Computed values

r²SCAN predicts that YMgNi4Sn2 (R-3m) has a Sn 5p orbital occupancy per atom of 3.3 and a mean energy of the filled tin 5p states measured from the Fermi level of -3.69 eV.

r2SCAN+rVV10 gives Pb3Se2At2 (C2/m) a closest Pb–Se contact distance of 2.90 Å and a closest Pb–At contact distance of 3.29 Å.

r²SCAN gives La15In4Al (P4/mmm) a mean Bader effective charge QB of La of 0.57 e, a mean Bader effective charge QB of In of -1.72 e and a mean Bader effective charge QB of Al of -1.63 e.

r2SCAN+rVV10 shifted to the HSE06 gap gives GaSnBrCl4 (C2/m) a refractive index extrapolated to infinite wavelength of 1.86, an optical permittivity ε_opt of 3.48, an index of refraction at 589 nm of 1.93, a double refraction at long wavelengths of 0.057, a birefringence value (Δn) at λ = 589 nm of 0.056 and an Abbe number of 18.

HSE gives ScCrS3 (R-3) a calculated band gap of 1.7 eV.

r²SCAN gives Tl2Cr2O7 (P-1) a calculated SOC-corrected minimum direct gap of 2.31 eV.

r²SCAN predicts that Pd4AgAu5 (P4/mmm) has an absorptive part of the interband relative permittivity at 3 eV of 9.3 and an absorptive part of the interband relative permittivity at 5 eV of 4.6.

r2SCAN+rVV10 gives C11H20PPd (P-1) a Pd 4d orbital occupancy per atom of 9.2, a VBM-referenced center of mass of the occupied Pd 4d partial DOS of -1.65 eV, a C 2p orbital occupancy per atom of 3.3, a VBM-referenced center of mass of the occupied C 2p partial DOS of -5.74 eV, a P 3p orbital occupancy per atom of 2.9 and a VBM-referenced center of mass of the occupied P 3p partial DOS of -4.90 eV.